Computed values

Mn diffusion along the coincidence interface of Rh(111) with Al-terminated α-Al2O3(0001), 3:1 surface unit cells, twist angle 30°, in-plane strain in Al2O3 of -2.2% and -2.2%; DFT (r2SCAN) (remark: this method missed its lab check; an idealized interface; the cell's two interfaces act on each other across the thin layer); migration barrier of the pair of substitutional Mn and a vacancy on Rh sites (along [-101]): 1.63 eV; migration barrier of the pair of substitutional Mn and a vacancy on Rh sites (along [1-21]): 1.63 eV; migration barrier of the Mn interstitial or interstitialcy (along [-101]): 1.52 eV; migration barrier of the Mn interstitial or interstitialcy (along [1-21]): 1.52 eV